First-principles data

* BaCa4Mg [P4/mmm]: r2SCAN+SOC density of states within about 0.4 eV of the Fermi energy 1.092 states/eV per atom
* Ga2SbTe4 [I4/m]: LAK density of states within about 0.4 eV of the Fermi energy 0.503 states/eV per atom
* Ni9GaGe2 [P-3m1]: PBEsol density of states within about 0.4 eV of the Fermi energy 0.898 states/eV per atom, spin polarization near the Fermi level -8.25 %, GH 97.06 GPa, E_VRH 253.1 GPa, highest zone-center phonon frequency of the computed cell 299.1 cm⁻¹, largest local magnetic moment (spin contribution) 0.083 μB
* Co3NiMn4 [Im-3m]: mBEEF density of states within about 0.4 eV of the Fermi energy 0.660 states/eV per atom, spin polarization near the Fermi level 55.42 %, largest local magnetic moment (spin contribution) 3.354 μB